Calculated properties

When AlOCl (Pmmn) is measured, the density is 2.6 g/cm³ (powder, X-ray density, X-ray diffraction). Within GGA-PBE, aluminum oxychloride [F-43m] is found to have a density of 2.71 g/cc, an energy above the convex hull of competing phases of 306 meV per atom and a cohesion energy of 4.72 eV per atom. Within r²SCAN+rVV10, RbKPb2S3 [Cc] is found to have a density of 4.63 g/cc, an energy above the convex hull of competing phases of 3 meV per atom and a cohesion energy of 3.41 eV per atom. Experiment gives VOF (rutile, P42/mnm) a density of 4.41 g/cm³ (X-ray density, X-ray cell). Within r²SCAN+U, vanadium(III) oxyfluoride [P4₂/m] is found to have a density of 4.36 g/cc and an energy above the convex hull of competing phases of -30 meV per atom. Within r²SCAN, Hf₂MoRe₃ [R-3m] is found to have a density of 16.18 g/cc, a cohesion energy of 7.18 eV per atom and a density of states at the Fermi energy of 0.886 per eV per atom. Within r²SCAN, AgCaF₅ [P-1] is found to have a density of 3.95 g/cc, an energy above the convex hull of competing phases of 26 meV per atom and a cohesion energy of 3.82 eV per atom. Within r²SCAN, Na₂Ca₂(O₂)₃ [I2₁3] is found to have a density of 3.11 g/cc, an energy above the convex hull of competing phases of 95 meV per atom and a cohesion energy of 4.04 eV per atom. Within r²SCAN, SrNi4CuSi3 [Cmcm] (no spin) is found to have a density of 6.07 g/cc, a cohesion energy of 4.75 eV per atom and a density of states at the Fermi energy of 0.40 per eV per atom. K₂NiP₂ [Cmcm] was studied in GGA-PBE, where its density equals 2.51 g/cc, its energy above the convex hull of competing phases equals 206 meV per atom, its cohesion energy equals 2.97 eV per atom and its density of states at the Fermi energy equals 0.46 per eV per atom. Within r²SCAN+rVV10, FrSrSb [P63/mmc] is found to have a density of 6.01 g/cc and an energy above the convex hull of competing phases of 124 meV per atom. BaMg₂Pt [Cmcm] was studied in GGA-PBE, where its density equals 5.85 g/cc, its energy above the convex hull of competing phases equals -39 meV per atom, its cohesion energy equals 3.19 eV per atom and its density of states at the Fermi energy equals 0.57 per eV per atom. HgPdI₃ [P-1] was studied in vdW-DF3-opt2, where its density equals 6.76 g/cc and its energy above the convex hull of competing phases equals 64 meV per atom. La8I7 [P-6m2] was studied in r²SCAN, where its density equals 6.29 g/cc and its cohesion energy equals 3.78 eV per atom.